Calculated properties

* AlN (wurtzite), Be content 4.17% and Zr content 4.17% of cation sites, σ = 0, Al₄₄Be₂Zr₂N₄₈ SQS (one configuration), lowest path found for P reversal of 48 f.u., no constraint on the path: r2SCAN+rVV10 (remark: not checked against measurements) ΔEsw (switching barrier) 82.1 meV per formula unit
* tetragonal ZrO₂ (P42/nmc) whose O sites are 3.12% vacant, uncompensated, in-plane lattice fixed to that of the (001)-oriented polar phase under -2% biaxial strain, own lowest-energy orientation, Zr₃₂O₆₂ supercell: r2SCAN meta-GGA (remark: the same calculation in r2SCAN+rVV10 missed its lab check) energy relative to the polar o-phase (Pca2_1) film 10.8 meV per formula unit
* hydrogenated silicon-rich silicon nitride (SRN, a-SiN:H, H atomic fraction 13%) represented by Si₅₂N₅₆H₁₆, one N2 molecule, at one cell's bottleneck, in a ring of 8 Si and 6 N atoms, centred 1.22 Å from the nearest atom of the undisturbed glass, closest contact N to H 2.03 Å: r2SCAN+rVV10 (remark: the glass is a bond-switching model; for the intact gas, which may also react with the glass) hopping distance for the barrier crossing 3.4 Å, maximum net displacement of a glass atom in the jump over the barrier 2.2 Å, Em of that single hop from its higher-energy site (coarser settings) 0.14 eV, barrier height of that single hop above the lower of its two minima, at coarser numerical settings 1.41 eV
* near-interface C_Si in the Si₄O₅N₂/Si(001) system, a-Si₄O₅N₂ side, 1.5 Å from interface 2, local coordination 1 N + 3 O: HISS (remark: one site in one model; shallow levels aren't counted) defect charge stable across the Si bandgap 0.00 e